Simulation summary

DFT (LDA) gives the (010) surface of Ga3Al2P5 in Cm (5.7 Å film) an electron affinity of 5.36 eV.
DFT-PBEsol predicts that a (11-20) slab of GeSi3 in P3m1 (3.9 Å slab, dangling bonds saturated with H) has an electron affinity of 2.70 eV.
PBE+D3(BJ) predicts that a 2D slab of yttrium chloride (YCl3) in C2/m (2-layer stack) has an electron affinity of 3.45 eV.
DFT (LDA) gives a 2D slab of β-gallium(II) sulfide in P63/mmc (2-layer stack) an electron affinity of 4.10 eV.